Calculated properties

Calculations on ScNb4GaSi3 [Pc] with r²SCAN yield a ρ_calc of 6.37 g/cm^3, a ΔE vs. competing phases of 20 meV/atom, a cohesive energy of the solid of 5.91 eV atom⁻¹ and a DOS(E_F) of 0.21 per eV per atom.

With r2SCAN+rVV10, we obtain for trigonal Mn2SnS3 [P-3m1, No. 164] a ρ_calc of 4.65 g/cm^3, a ΔE vs. competing phases of 87 meV/atom and a cohesive energy of the solid of 4.09 eV atom⁻¹.

Calculations on orthorhombic PdSiSe [Pca21, No. 29] with GGA-PBEsol yield a ρ_calc of 6.81 g/cm^3.

Calculations on cubic Fe3SiH [Pm-3m, No. 221] with r²SCAN yield a ρ_calc of 6.69 g/cm^3, a cohesive energy of the solid of 4.27 eV atom⁻¹ and a DOS(E_F) of 0.52 per eV per atom.

With r2SCAN+rVV10, we obtain for rhombohedral Rb2BiSe6 [R-3, No. 148] a ρ_calc of 5.01 g/cm^3, a ΔE vs. competing phases of 84 meV/atom, a cohesive energy of the solid of 2.87 eV atom⁻¹ and a DOS(E_F) of 0.24 per eV per atom.

With r²SCAN, we obtain for cubic Ba4Ge [Pm-3m, No. 221] a ρ_calc of 3.51 g/cm^3, a cohesive energy of the solid of 2.65 eV atom⁻¹ and a DOS(E_F) of 0.36 per eV per atom.

With r²SCAN, we obtain for rhombohedral Ni3SnSbS2 [R-3m, No. 166] a ρ_calc of 6.97 g/cm^3, a ΔE vs. competing phases of 55 meV/atom, a cohesive energy of the solid of 4.00 eV atom⁻¹ and a DOS(E_F) of 0.30 per eV per atom.

With r²SCAN, we obtain for Y2PtC [P63/mmc] a ρ_calc of 8.11 g/cm^3.

With r²SCAN, we obtain for trigonal Al4As2O9 [P-3c1, No. 165] a ρ_calc of 3.83 g/cm^3, a ΔE vs. competing phases of 26 meV/atom and a cohesive energy of the solid of 5.66 eV atom⁻¹.

Calculations on monoclinic antimony tritelluride [C2/m, No. 12] with optB86b-vdW yield a ρ_calc of 6.34 g/cm^3 and a ΔE vs. competing phases of 12 meV/atom. As measured, Sb2Te3 (R-3m) has a density of 6.57 g/cm³.

With r²SCAN, we obtain for Cu3TeS2 [P3m1] a ρ_calc of 5.69 g/cm^3, a cohesive energy of the solid of 3.43 eV atom⁻¹ and a DOS(E_F) of 0.384 per eV per atom.

Calculations on rhombohedral MoAl3B8 [R-3m, No. 166] with r²SCAN yield a ρ_calc of 4.22 g/cm^3, a ΔE vs. competing phases of 34 meV/atom and a DOS(E_F) of 0.20 per eV per atom.

Calculations on La2TeI2 [R-3m] with r2SCAN+D4 yield a ρ_calc of 5.58 g/cm^3, a ΔE vs. competing phases of -8 meV/atom and a DOS(E_F) of 0.51 per eV per atom.

With vdW-DF-cx, we obtain for Sr2Ag [I4/mmm] a ρ_calc of 4.38 g/cm^3 and a DOS(E_F) of 0.97 per eV per atom.

With r²SCAN, we obtain for monoclinic RbAc2CuTeSe3 [Cc, No. 9] a ρ_calc of 6.59 g/cm^3, a ΔE vs. competing phases of 80 meV/atom and a cohesive energy of the solid of 4.39 eV atom⁻¹.

With r²SCAN, we obtain for monoclinic Cu3Si5P8 [C2, No. 5] a ρ_calc of 3.38 g/cm^3, a ΔE vs. competing phases of 8 meV/atom, a cohesive energy of the solid of 4.15 eV atom⁻¹ and a DOS(E_F) of 0.29 per eV per atom.